crystal & system & method & remark & result \\
\hline
gaseous SnCl(NH3) & name: amminechlorotin & ωB97M-V//ωB97X-D3(BJ) & not checked against measurements & IP_ad 6.15 eV \\
gaseous TaCl4(CO) & name: carbonyltetrachlorotantalum & ωB97M-V//ωB97X-D3(BJ) & not checked against measurements & IP_ad 7.35 eV \\
gaseous [CuCl]2 & name: copper monochloride dimer & ωB97M-V//ωB97X-D3(BJ) & not checked against measurements & IP_ad 8.99 eV; VEA 0.49 eV; electron affinity (adiabatic, anion rearranged) 1.58 eV; E(neutral) − E(anion) at the rearranged anion geometry 2.26 eV \\
gaseous Zn(OiPr) & name: isopropoxozinc & PBE0-D3(BJ)//ωB97X-D3(BJ) & not checked against measurements; the ion is at best metastable & IP_ad 8.04 eV \\
gaseous C4F10 & name: decafluorobutane & ωB97M-V//ωB97X-D3(BJ) & - & IP_ad 12.02 eV \\
gaseous MoO3 & name: molybdenum trioxide & CCSD(T)//ωB97X-D3(BJ) & - & IP_ad 11.08 eV \\
gaseous LaMeCl & name: chloro(methyl)lanthanum & ωB97M-V//ωB97X-D3(BJ) & not checked against measurements & IP_ad 5.51 eV \\
gaseous BHF2 & name: difluoroborane & PBE0-D3(BJ)//ωB97X-D3(BJ) & not checked against measurements; DFT may falsely share the charge between the ion's pieces & adiabatic ionization energy (the cation is much stretched) 12.75 eV \\
gaseous CdI2 & name: cadmium diiodide & r2SCAN-D4//ωB97X-D3(BJ) & not checked against measurements & IP_ad 9.07 eV; EA_ad 1.74 eV \\
gaseous NiCl & name: nickel monochloride & CCSD(T)//ωB97X-D3(BJ) & not checked against measurements & IP_ad 9.17 eV \\
gaseous SiHF2 & name: difluorosilyl radical & CCSD(T)//ωB97X-D3(BJ) & - & IP_ad 8.35 eV; EA_ad 1.71 eV \\
gaseous Mn(MeCp)(CO) & name: carbonyl(methylcyclopentadienyl)manganese & r2SCAN-D4//ωB97X-D3(BJ) & - & IP_ad 6.33 eV \\
gaseous In(NMe2)2 & name: bis(dimethylamido)indium & CCSD(T)//ωB97X-D3(BJ) & not checked against measurements; a ground state's spin is unsure & IP_ad 6.38 eV \\
gaseous NF2Cl & name: chlorodifluoroamine & r2SCAN-D4//ωB97X-D3(BJ) & not checked against measurements & IP_ad 11.01 eV; EA_ad (anion is a loosely bound fragment complex) 2.43 eV; anion vertical detachment energy (anion consists of loosely bound fragments) 3.67 eV \\
gaseous CuCp2 & name: bis(cyclopentadienyl)copper & ωB97M-V//ωB97X-D3(BJ) & not checked against measurements & first adiabatic ionization energy (cation relaxes to a rearranged structure) 6.13 eV; VEA 1.55 eV; E(neutral) − E(anion) at the rearranged anion geometry 2.55 eV \\
gaseous OsCp & name: (cyclopentadienyl)osmium & B2GP-PLYP-D3(BJ)//ωB97X-D3(BJ) & not checked against measurements; a structure keeps a stray imaginary mode & IP_ad 6.11 eV; VEA 0.68 eV \\